DFT-r2SCAN gives Mg2Ge4Te3Se3 (space group Cm) a hole mass (harmonic mean over directions) of 0.330 m_e.
MS-PBEl predicts that KCaI3 (space group R-3) (remark: doubtful) has a hole mass (harmonic mean over directions) of 1.535 m_e.
r2SCAN+D3(BJ) gives Rb4Pd2SeS3 (space group Cm, no. 8) (remark: doubtful) a hole mass (harmonic mean over directions) of 1.226 m_e.
DFT-r2SCAN predicts that SrLaKSSe2 (space group Cmcm, no. 63) (remark: doubtful) has a hole mass (harmonic mean over directions) of 1.920 m_e.
rVV10 gives SbGaSSe2 (space group R3m, no. 160) (remark: doubtful) a hole mass (harmonic mean over directions) of 0.768 m_e.
DFT-r2SCAN gives B4AsBi3 (space group I-42m, no. 121) a hole mass (harmonic mean over directions) of 0.142 m_e and a highest zone-centre vibration of the computed cell of 611.5 cm⁻¹.
DFT-r2SCAN gives Sc2MgO4 (space group R3m) a hole mass (harmonic mean over directions) of 1.050 m_e.
DFT (LDA) predicts that Rb2LaBiTe3S (space group Pm) has a hole mass (harmonic mean over directions) of 0.626 m_e and an energy of mixing from Rb2LaBiTe4 and Rb2LaBiS4 in the P2/m structure of 8.964 meV/atom.
DFT-r2SCAN predicts that Ag2SiS3 (space group Cmc21, no. 36) has a hole mass (harmonic mean over directions) of 0.981 m_e and a highest zone-centre vibration of the computed cell of 569.4 cm⁻¹.
DFT-r2SCAN predicts that HgCdZn6Se8 (space group P-42m) has a hole mass (harmonic mean over directions) of 0.255 m_e.
DFT-r2SCAN gives Sn2BiNbO6 (space group R3, no. 146) a hole mass (harmonic mean over directions) of 0.614 m_e.
DFT-PBEsol predicts that K2HSI (space group P21/m, no. 11) has a hole mass (harmonic mean over directions) of 1.251 m_e, a shear modulus (Hill average) of 5.58 GPa, a Young's modulus (Hill average) of 14.68 GPa, a Poisson's ratio (Hill average) of 0.316 and a longitudinal speed of sound in a polycrystal of 2.824 km/s.